{"formula": "SiOCH model surface of methylated a-SiO2 (2.8 Si-CH3/nm², 1.4 OH/nm²)", "case": "(diisopropylamino)silane adsorbed, surface cell area 1.45 nm²", "xc": "transition-state theory on optB88-vdW//r2SCAN+rVV10", "remark": "not checked against measurements; one patch of a glass that a learned potential made; the slab may have a lower form", "activation energy of non-dissociative desorption at 250 °C (Arrhenius) [eV]": 0.85, "log10 of the first-order rate constant for molecular desorption in s⁻¹ at 150 °C": 8.6, "log10 of the first-order rate constant for molecular desorption in s⁻¹ at 250 °C": 10.5, "log10 of the first-order rate constant for molecular desorption in s⁻¹ at 350 °C": 11.8, "log10 of the first-order rate constant for molecular desorption in s⁻¹ at 450 °C": 12.8}